Simulation summary

compound, symmetry, case, theory, remark, result, experimental value
GaInNSb, R3m, "+2.4% biaxial strain in the (0001) plane, other dimensions held", DFT-PBEsol, doubtful, Fermi-surface average of vF 3.961 10⁵ m/s; strain energy 11.30 meV/atom, -
SnSiGe2, P3m1, +3% uniaxial strain along [1-100], DFT-HSE06, "doubtful: the step to a band edge, which was taken from another method's bands, may not hold here", theoretical bandgap energy 0.00 eV, -
Ta2O5, Pmm2, -, DFT-PBEsol, -, a-axis lattice constant 3.827 Å; b-axis lattice constant 7.306 Å; c lattice constant 6.183 Å; mass density 8.489 g/cm3; mean nearest-neighbor separation 1.930 Å; shortest bond length from O to its first coordination sphere 1.915 Å, Ta2O5 (rhombic): density = 8.2 g/cm³
RhMnNaF6, P4_2nm, -, PBE+U, -, magnetic moment per atom 0.00 μB per atom, -